Relaxed structures from a DFT study of the ligand transfer F* + SiHCl(CH3)2 → H* + SiFCl(CH3)2, which hands H to a top Zr atom (originally bonded to 6 F) on β-ZrF4(100)

They can include metastable forms and reference structures, such as a clean host or a free molecule. Learned potentials proposed many of the starting structures, and made any amorphous part.

A slab (C2ClF128H7SiZr32), relaxed in r2SCAN+rVV10 with the first 54 atoms held:
171
Lattice="12.5928 0 0 3.1541 12.1914 0 0 0 30" pbc="T T F"
F 8.293 0.229 6.013
F 3.203 1.425 6
F 3.574 6.325 6.014
F 11.076 7.521 6
F 10.513 4.226 6.604
F 6.764 6.041 6.618
F 5.794 10.322 6.604
F 14.638 12.137 6.617
F 1.495 4.386 6.896
F 9.369 10.482 6.896
F 5.878 0.895 7.079
F 13.751 6.991 7.079
F 4.005 3.724 7.285
F 11.879 9.819 7.285
Zr 4.113 1.719 7.613
Zr 2.83 5.574 7.57
Zr 11.987 7.815 7.613
Zr 10.704 11.67 7.57
F 10.845 2.102 8.087
F 6.126 8.197 8.088
F 8.74 5.354 8.188
F 4.021 11.45 8.188
F 11.486 5.972 8.32
F 6.767 12.068 8.32
F 4.787 5.819 8.4
F 12.66 11.915 8.4
Zr 11.532 0.152 8.48
Zr 10.416 4.125 8.471
Zr 6.812 6.248 8.48
Zr 5.697 10.221 8.471
F 7.436 0.999 9.049
F 2.662 2.151 9
F 2.717 7.094 9.049
F 10.536 8.247 9.001
F 0.376 1.393 9.327
F 5.309 2.244 9.284
F 8.855 3.015 9.265
F 12.305 3.808 9.312
F 6.688 4.335 9.289
F 8.249 7.488 9.327
F 13.182 8.34 9.285
F 4.135 9.111 9.265
F 7.586 9.904 9.312
F 14.561 10.431 9.289
F 2.225 4.56 9.396
F 10.1 10.656 9.396
F 10.72 0.757 10.428
Zr 7.088 2.545 10.386
Zr 1.327 2.974 10.4
F 10.132 5.055 10.414
F 6.001 6.853 10.428
Zr 2.369 8.641 10.386
Zr 9.201 9.069 10.4
F 5.413 11.15 10.414
F 6.204 0.96 11.449
F 14.084 7.045 11.433
F 9.703 7.287 11.447
F 1.833 1.195 11.451
F 8.64 1.643 11.489
F 3.097 3.347 11.492
F 8.029 4.053 11.46
F 13.399 4.639 11.545
F 3.921 7.738 11.487
F 10.963 9.434 11.495
F 3.312 10.152 11.46
F 8.664 10.744 11.532
F 12.281 2.461 11.568
F 5.623 3.473 11.56
F 7.56 8.557 11.562
F 13.501 9.573 11.558
Zr 9.381 5.389 12.343
Zr 4.661 11.487 12.347
F 12.21 0.097 12.364
Zr 10.607 1.463 12.367
F 10.29 3.484 12.393
F 7.494 6.193 12.363
Zr 5.885 7.562 12.366
F 5.572 9.586 12.388
F 12.962 11.781 12.744
F 5.095 5.683 12.758
F 11.39 5.682 12.767
F 6.665 11.784 12.782
F 2.695 5.189 13.144
F 12.475 7.885 13.133
F 10.559 11.266 13.114
F 4.608 1.788 13.182
Zr 4.3 3.816 13.176
Zr 13.403 5.996 13.151
Zr 12.174 9.914 13.175
Zr 8.68 12.076 13.156
F 1.491 0.656 13.972
F 6.913 1.239 13.978
F 9.295 1.777 13.979
F 2.639 2.855 14.018
F 13.069 4.063 14.046
F 8.614 4.33 14.022
F 9.386 6.75 13.959
F 2.18 7.378 13.958
F 4.573 7.889 13.973
F 8.37 10.128 14.019
F 3.895 10.429 14.021
F 11.803 1.853 14.095
F 6.23 3.644 14.068
F 7.084 7.96 14.071
F 10.55 8.932 14.064
F 14.081 9.756 14.086
F 4.883 0.16 15.103
Zr 0.972 2.326 15.138
Zr 7.815 2.71 15.118
F 4.177 4.589 15.119
F 12.745 6.314 15.087
Zr 8.848 8.399 15.13
Zr 3.097 8.827 15.131
F 12.018 10.728 15.101
F 9.605 3.178 16.084
F 4.874 9.244 16.117
F 8.244 0.954 16.247
F 2.657 1.496 16.178
F 6.045 2.198 16.195
F 8.064 6.752 16.19
F 3.503 7.023 16.187
F 10.459 7.557 16.24
F 13.942 8.314 16.233
F 0.311 0.698 16.31
F 1.895 3.903 16.254
F 9.739 10.002 16.251
F 12.179 3.054 16.475
F 7.397 4.203 16.536
F 7.441 9.134 16.458
F 2.681 10.36 16.501
Zr 4.49 1.103 17.039
Zr 12.365 7.213 17.036
Zr 3.35 5.134 17.056
F 11.456 5.355 17.069
Zr 11.21 11.218 17.057
F 6.711 11.452 17.119
F 5.403 5.701 17.21
F 13.265 11.653 17.219
F 11.947 9.271 17.342
F 4.113 3.199 17.38
F 14.085 6.057 17.428
F 9.356 12.161 17.448
Zr 10.646 3.58 17.907
Zr 7.325 5.736 17.906
Zr 5.998 9.583 17.935
Zr 15.186 11.865 17.933
F 11.208 1.53 18.21
F 9.281 5.313 18.205
F 4.488 11.066 18.2
F 7.025 7.647 18.444
F 4.584 8.492 18.623
F 9.038 2.851 18.658
F 4.211 1.091 18.91
F 3.453 5.215 18.93
F 12.146 7.169 18.901
F 11.297 11.276 18.93
H 0.69 0.957 19.217
F 11.749 3.962 19.399
F 6.832 4.939 19.533
F 6.933 10.133 19.485
F 14.708 11.001 19.534
H 2.895 2.722 20.208
H 1.369 3.644 20.268
Si 0.996 1.249 20.695
C 1.937 2.832 20.72
H 5.98 11.829 20.884
H 4.42 11.06 21.247
C 5.015 11.966 21.374
Cl 11.741 1.467 21.549
H 2.141 3.105 21.759
H 5.188 12.11 22.443

A slab (C2ClF128H7SiZr32), relaxed in r2SCAN+rVV10 with the first 54 atoms held:
171
Lattice="12.5928 0 0 3.1541 12.1914 0 0 0 30" pbc="T T F"
F 8.293 0.229 6.013
F 3.203 1.425 6
F 3.574 6.325 6.014
F 11.076 7.521 6
F 10.513 4.226 6.604
F 6.764 6.041 6.618
F 5.794 10.322 6.604
F 14.638 12.137 6.617
F 1.495 4.386 6.896
F 9.369 10.482 6.896
F 5.878 0.895 7.079
F 13.751 6.991 7.079
F 4.005 3.724 7.285
F 11.879 9.819 7.285
Zr 4.113 1.719 7.613
Zr 2.83 5.574 7.57
Zr 11.987 7.815 7.613
Zr 10.704 11.67 7.57
F 10.845 2.102 8.087
F 6.126 8.197 8.088
F 8.74 5.354 8.188
F 4.021 11.45 8.188
F 11.486 5.972 8.32
F 6.767 12.068 8.32
F 4.787 5.819 8.4
F 12.66 11.915 8.4
Zr 11.532 0.152 8.48
Zr 10.416 4.125 8.471
Zr 6.812 6.248 8.48
Zr 5.697 10.221 8.471
F 7.436 0.999 9.049
F 2.662 2.151 9
F 2.717 7.094 9.049
F 10.536 8.247 9.001
F 0.376 1.393 9.327
F 5.309 2.244 9.284
F 8.855 3.015 9.265
F 12.305 3.808 9.312
F 6.688 4.335 9.289
F 8.249 7.488 9.327
F 13.182 8.34 9.285
F 4.135 9.111 9.265
F 7.586 9.904 9.312
F 14.561 10.431 9.289
F 2.225 4.56 9.396
F 10.1 10.656 9.396
F 10.72 0.757 10.428
Zr 7.088 2.545 10.386
Zr 1.327 2.974 10.4
F 10.132 5.055 10.414
F 6.001 6.853 10.428
Zr 2.369 8.641 10.386
Zr 9.201 9.069 10.4
F 5.413 11.15 10.414
F 6.203 0.96 11.447
F 14.086 7.045 11.435
F 9.704 7.287 11.447
F 1.832 1.194 11.452
F 8.64 1.643 11.489
F 3.097 3.346 11.49
F 8.029 4.053 11.46
F 13.398 4.639 11.546
F 3.921 7.74 11.487
F 10.962 9.433 11.497
F 3.312 10.152 11.46
F 8.663 10.744 11.531
F 12.282 2.46 11.568
F 5.622 3.473 11.559
F 7.561 8.557 11.562
F 13.501 9.573 11.557
Zr 9.382 5.39 12.343
Zr 4.661 11.487 12.347
F 12.21 0.097 12.366
Zr 10.607 1.463 12.367
F 10.29 3.485 12.392
F 7.494 6.193 12.363
Zr 5.886 7.562 12.367
F 5.573 9.586 12.389
F 12.962 11.781 12.744
F 5.094 5.683 12.755
F 11.389 5.682 12.768
F 6.665 11.784 12.782
F 2.694 5.188 13.14
F 12.476 7.884 13.131
F 10.559 11.264 13.115
F 4.608 1.788 13.185
Zr 4.299 3.817 13.174
Zr 13.403 5.996 13.154
Zr 12.175 9.913 13.176
Zr 8.68 12.075 13.156
F 1.491 0.654 13.974
F 6.915 1.241 13.971
F 9.296 1.778 13.977
F 2.635 2.854 14.013
F 13.067 4.066 14.049
F 8.615 4.332 14.021
F 9.386 6.753 13.96
F 2.179 7.372 13.966
F 4.573 7.886 13.972
F 8.373 10.123 14.018
F 3.897 10.428 14.022
F 11.803 1.855 14.095
F 6.232 3.648 14.064
F 7.083 7.959 14.074
F 10.556 8.93 14.072
F 14.082 9.753 14.086
F 4.887 0.154 15.101
Zr 0.973 2.327 15.137
Zr 7.813 2.712 15.112
F 4.175 4.588 15.115
F 12.735 6.316 15.091
Zr 8.847 8.399 15.136
Zr 3.103 8.825 15.134
F 12.019 10.732 15.099
F 9.607 3.182 16.078
F 4.875 9.237 16.123
F 8.245 0.961 16.243
F 2.655 1.5 16.178
F 6.043 2.199 16.186
F 8.066 6.749 16.192
F 3.505 7.021 16.189
F 10.461 7.553 16.249
F 13.943 8.315 16.235
F 0.305 0.704 16.312
F 1.891 3.907 16.251
F 9.744 9.998 16.254
F 12.178 3.055 16.48
F 7.397 4.201 16.532
F 7.441 9.136 16.463
F 2.682 10.356 16.503
Zr 4.494 1.104 17.038
Zr 12.368 7.22 17.04
Zr 3.348 5.133 17.056
F 11.472 5.354 17.101
Zr 11.215 11.225 17.053
F 6.702 11.462 17.122
F 5.401 5.694 17.21
F 13.274 11.666 17.194
F 11.951 9.28 17.346
F 4.109 3.201 17.376
F 14.086 6.059 17.427
F 9.363 12.159 17.437
Zr 10.64 3.578 17.898
Zr 7.32 5.73 17.908
Zr 15.187 11.862 17.93
Zr 6.005 9.593 17.951
F 11.209 1.531 18.225
F 9.28 5.305 18.201
F 4.478 11.066 18.2
F 7.021 7.634 18.443
F 9.033 2.841 18.646
F 4.593 8.5 18.642
F 4.26 1.104 18.908
F 3.449 5.215 18.93
F 12.161 7.185 18.907
F 11.327 11.309 18.925
H 0.67 0.935 19.249
F 11.694 3.923 19.443
F 6.838 4.921 19.532
F 7.009 10.11 19.46
F 14.656 11.052 19.545
H 2.89 2.628 20.101
H 1.434 3.641 20.286
Si 0.931 1.282 20.723
C 1.987 2.792 20.69
H 11.305 2.223 21.185
Cl 5.131 11.851 21.397
H 11.345 0.479 21.53
C 11.906 1.411 21.596
H 2.298 3.042 21.707
H 12.091 1.623 22.652

A slab (C2ClF128H7SiZr32), relaxed in r2SCAN+rVV10 with the first 54 atoms held:
171
Lattice="12.5928 0 0 3.1541 12.1914 0 0 0 30" pbc="T T F"
F 8.293 0.229 6.013
F 3.203 1.425 6
F 3.574 6.325 6.014
F 11.076 7.521 6
F 10.513 4.226 6.604
F 6.764 6.041 6.618
F 5.794 10.322 6.604
F 14.638 12.137 6.617
F 1.495 4.386 6.896
F 9.369 10.482 6.896
F 5.878 0.895 7.079
F 13.751 6.991 7.079
F 4.005 3.724 7.285
F 11.879 9.819 7.285
Zr 4.113 1.719 7.613
Zr 2.83 5.574 7.57
Zr 11.987 7.815 7.613
Zr 10.704 11.67 7.57
F 10.845 2.102 8.087
F 6.126 8.197 8.088
F 8.74 5.354 8.188
F 4.021 11.45 8.188
F 11.486 5.972 8.32
F 6.767 12.068 8.32
F 4.787 5.819 8.4
F 12.66 11.915 8.4
Zr 11.532 0.152 8.48
Zr 10.416 4.125 8.471
Zr 6.812 6.248 8.48
Zr 5.697 10.221 8.471
F 7.436 0.999 9.049
F 2.662 2.151 9
F 2.717 7.094 9.049
F 10.536 8.247 9.001
F 0.376 1.393 9.327
F 5.309 2.244 9.284
F 8.855 3.015 9.265
F 12.305 3.808 9.312
F 6.688 4.335 9.289
F 8.249 7.488 9.327
F 13.182 8.34 9.285
F 4.135 9.111 9.265
F 7.586 9.904 9.312
F 14.561 10.431 9.289
F 2.225 4.56 9.396
F 10.1 10.656 9.396
F 10.72 0.757 10.428
Zr 7.088 2.545 10.386
Zr 1.327 2.974 10.4
F 10.132 5.055 10.414
F 6.001 6.853 10.428
Zr 2.369 8.641 10.386
Zr 9.201 9.069 10.4
F 5.413 11.15 10.414
F 6.204 0.959 11.447
F 14.084 7.045 11.434
F 9.704 7.287 11.448
F 1.832 1.195 11.451
F 8.64 1.643 11.49
F 3.097 3.346 11.492
F 8.029 4.053 11.461
F 13.398 4.639 11.544
F 3.921 7.738 11.487
F 10.963 9.435 11.495
F 3.312 10.151 11.461
F 8.665 10.744 11.532
F 12.281 2.461 11.568
F 5.624 3.473 11.561
F 7.56 8.557 11.562
F 13.501 9.573 11.558
Zr 9.381 5.389 12.343
Zr 4.661 11.487 12.347
F 12.21 0.097 12.363
Zr 10.608 1.463 12.367
F 10.29 3.485 12.393
F 7.494 6.193 12.362
Zr 5.885 7.562 12.366
F 5.572 9.586 12.388
F 12.962 11.781 12.745
F 5.095 5.683 12.758
F 11.389 5.683 12.767
F 6.665 11.784 12.781
F 2.695 5.189 13.14
F 12.475 7.885 13.135
F 10.559 11.266 13.117
F 4.608 1.788 13.182
Zr 4.3 3.817 13.175
Zr 13.403 5.995 13.152
Zr 12.174 9.914 13.175
Zr 8.68 12.077 13.156
F 1.492 0.657 13.971
F 6.914 1.242 13.974
F 9.296 1.778 13.98
F 2.641 2.856 14.02
F 13.071 4.063 14.045
F 8.614 4.329 14.024
F 9.384 6.749 13.96
F 2.18 7.375 13.961
F 4.572 7.888 13.973
F 8.368 10.128 14.019
F 3.896 10.43 14.021
F 11.803 1.853 14.094
F 6.228 3.645 14.071
F 7.083 7.959 14.072
F 10.547 8.931 14.06
F 14.084 9.756 14.083
F 4.886 0.16 15.103
Zr 0.972 2.326 15.138
Zr 7.815 2.71 15.118
F 4.174 4.594 15.117
F 12.744 6.313 15.088
Zr 8.847 8.4 15.129
Zr 3.097 8.826 15.131
F 12.019 10.72 15.102
F 9.602 3.173 16.091
F 4.876 9.243 16.116
F 8.243 0.95 16.244
F 2.657 1.494 16.178
F 6.049 2.195 16.196
F 8.064 6.752 16.191
F 3.502 7.026 16.191
F 10.459 7.559 16.238
F 13.939 8.317 16.232
F 9.739 10.003 16.249
F 0.31 0.698 16.308
F 1.894 3.903 16.256
F 12.177 3.055 16.471
F 7.396 4.203 16.54
F 7.442 9.134 16.458
F 2.684 10.359 16.5
Zr 4.491 1.103 17.04
Zr 12.364 7.213 17.036
Zr 3.349 5.134 17.055
F 11.452 5.356 17.066
Zr 11.211 11.218 17.058
F 6.713 11.452 17.118
F 5.401 5.701 17.213
F 13.266 11.649 17.213
F 11.945 9.27 17.35
F 4.115 3.198 17.374
F 14.084 6.057 17.426
F 9.356 12.161 17.451
Zr 10.649 3.582 17.909
Zr 7.324 5.736 17.907
Zr 5.998 9.585 17.935
Zr 15.185 11.864 17.931
F 11.204 1.527 18.203
F 9.28 5.316 18.209
F 4.489 11.072 18.198
F 7.02 7.648 18.444
F 4.58 8.499 18.624
F 9.048 2.858 18.678
F 4.207 1.093 18.909
F 3.448 5.205 18.93
F 12.144 7.164 18.901
F 11.301 11.284 18.931
H 0.682 0.961 19.225
F 11.78 3.952 19.383
F 6.827 4.945 19.535
F 6.931 10.134 19.486
F 14.705 10.993 19.527
H 2.894 2.683 20.257
H 1.386 3.63 20.322
Si 0.971 1.235 20.71
C 1.936 2.802 20.766
H 5.934 11.791 20.909
H 4.359 11.035 21.235
C 4.962 11.932 21.385
Cl 11.707 1.468 21.541
H 2.14 3.056 21.81
H 5.119 12.06 22.458

A slab (F127HZr32), relaxed in r2SCAN+rVV10 with the first 54 atoms held:
160
Lattice="12.5928 0 0 3.1541 12.1914 0 0 0 30" pbc="T T F"
F 8.293 0.229 6.014
F 3.203 1.425 6
F 3.574 6.325 6.014
F 11.076 7.521 6
F 10.513 4.226 6.604
F 6.764 6.041 6.618
F 5.794 10.322 6.604
F 14.638 12.137 6.618
F 1.495 4.386 6.896
F 9.369 10.482 6.896
F 5.878 0.895 7.079
F 13.751 6.991 7.079
F 4.005 3.724 7.285
F 11.879 9.819 7.285
Zr 4.113 1.719 7.613
Zr 2.83 5.574 7.57
Zr 11.987 7.815 7.613
Zr 10.704 11.67 7.57
F 10.845 2.102 8.087
F 6.126 8.197 8.088
F 8.74 5.354 8.188
F 4.021 11.45 8.188
F 11.486 5.972 8.32
F 6.767 12.068 8.32
F 4.787 5.819 8.4
F 12.66 11.915 8.4
Zr 11.532 0.152 8.48
Zr 10.416 4.125 8.471
Zr 6.812 6.248 8.48
Zr 5.697 10.221 8.471
F 7.436 0.999 9.049
F 2.662 2.151 9
F 2.717 7.094 9.049
F 10.536 8.247 9.001
F 0.376 1.393 9.327
F 5.309 2.244 9.284
F 8.855 3.015 9.265
F 12.305 3.808 9.312
F 6.688 4.335 9.289
F 8.249 7.488 9.327
F 13.182 8.34 9.285
F 4.135 9.111 9.265
F 7.586 9.904 9.312
F 14.561 10.431 9.289
F 2.225 4.56 9.396
F 10.1 10.656 9.396
F 10.72 0.757 10.428
Zr 7.088 2.545 10.386
Zr 1.327 2.974 10.4
F 10.132 5.055 10.414
F 6.001 6.853 10.428
Zr 2.369 8.641 10.386
Zr 9.201 9.069 10.4
F 5.413 11.15 10.414
F 14.082 7.041 11.422
F 9.704 7.289 11.444
F 6.19 0.966 11.452
F 1.836 1.196 11.456
F 8.638 1.639 11.492
F 3.116 3.35 11.462
F 8.031 4.051 11.459
F 13.396 4.632 11.546
F 3.921 7.739 11.489
F 10.954 9.441 11.512
F 3.315 10.15 11.456
F 8.668 10.748 11.532
F 12.284 2.457 11.574
F 5.628 3.468 11.566
F 7.56 8.559 11.562
F 13.501 9.575 11.561
Zr 9.38 5.389 12.342
Zr 4.661 11.485 12.346
F 12.208 0.093 12.355
Zr 10.607 1.461 12.368
F 10.291 3.482 12.391
F 7.496 6.194 12.355
Zr 5.887 7.561 12.365
F 5.575 9.587 12.394
F 12.959 11.781 12.75
F 5.099 5.684 12.759
F 11.385 5.684 12.756
F 6.667 11.786 12.795
F 2.696 5.205 13.116
Zr 13.397 5.999 13.142
F 12.467 7.884 13.107
F 10.558 11.262 13.145
F 4.599 1.79 13.234
Zr 4.296 3.818 13.164
Zr 12.173 9.914 13.187
Zr 8.684 12.077 13.163
F 6.928 1.266 13.945
F 2.572 2.876 13.911
F 2.174 7.377 13.945
F 1.48 0.635 13.981
F 9.313 1.782 13.989
F 8.619 4.335 14.02
F 9.386 6.761 13.956
F 4.573 7.885 13.973
F 8.373 10.094 13.994
F 3.877 10.418 14.008
F 11.818 1.829 14.103
F 6.226 3.662 14.074
F 13.046 4.09 14.059
F 7.073 7.941 14.078
F 10.578 8.931 14.114
F 14.069 9.743 14.088
F 4.967 0.107 15.121
Zr 0.992 2.339 15.114
Zr 7.816 2.717 15.119
F 4.137 4.554 15.107
F 12.722 6.339 15.073
Zr 8.837 8.396 15.136
Zr 3.094 8.81 15.119
F 12.04 10.752 15.126
F 2.787 1.54 16.02
F 9.581 3.181 16.107
F 4.834 9.277 16.125
F 8.236 0.934 16.239
F 6.056 2.192 16.192
F 8.063 6.752 16.2
F 3.503 7.007 16.168
F 13.958 8.298 16.241
F 1.886 3.87 16.269
F 10.437 7.559 16.27
F 9.712 10.005 16.259
F 0.497 0.766 16.419
F 12.138 3.05 16.422
F 7.372 4.211 16.528
F 7.414 9.138 16.455
F 15.207 10.382 16.452
Zr 4.499 1.112 17.048
Zr 12.357 7.212 17.031
Zr 3.346 5.128 17.065
F 11.443 5.361 17.079
Zr 11.172 11.213 17.065
F 6.676 11.474 17.113
F 5.396 5.709 17.186
F 11.959 9.279 17.303
F 4.127 3.217 17.389
F 14.072 6.036 17.403
F 13.227 11.698 17.376
F 9.349 12.162 17.478
Zr 10.696 3.558 17.923
Zr 7.307 5.735 17.908
Zr 5.983 9.606 17.949
Zr 15.176 11.867 17.86
F 9.241 5.208 18.214
F 4.449 11.108 18.214
F 11.517 1.568 18.338
F 6.999 7.649 18.444
F 9.161 2.661 18.634
F 4.549 8.52 18.599
F 4.199 1.115 18.9
F 3.457 5.257 18.928
F 12.166 7.198 18.896
F 11.227 11.182 18.939
F 11.679 4.047 19.453
F 6.79 4.908 19.509
F 6.888 10.15 19.505
H 15.011 11.429 19.63
